Computed values

Calculations on fcc silver(001) surface (10.1 Å slab) with rev-vdW-DF2 (remark: doubtful: it includes the strain energy of another functional's geometry) yield a surface energy per unit area of 1.1 J/m^2. When Ag (Fm-3m) is measured, the mean surface energy is 1.13 J/m².
With EAM (force field), we obtain for Au4Cu(001) surface [C2/m, #12] (11.7 Å slab) a surface energy per unit area of 1.3 J/m^2. In experiments on Cu0.2Au0.8 (alloy), the mean surface energy is 1.14 J/m² (1123 K).